{"compound": "O4SeTe", "space_group": "P2_1", "method": "HSE06+D3", "calculated band gap [eV]": 4.1}
{"compound": "Ti2In5", "space_group": "Cmmm", "method": "r2SCAN", "net magnetic moment [μB/atom]": 0.0}
{"compound": "LiAcSb2S", "space_group": "P4/nmm", "method": "r2SCAN+rVV10", "share of sunlight that a flat surface absorbs [%]": 40, "plasmonic quality −ε1/ε2 at 1064 nm": 1.32, "reflectance at 1064 nm [%]": 65, "transmittance of daylight through a film 10 nm thick [%]": 63, "contrast of the reflectance between polarisations at 1064 nm [points]": 62}
{"compound": "ilmenite-type O3SiZn", "method": "HSE06", "calculated least direct gap [eV]": 6.18}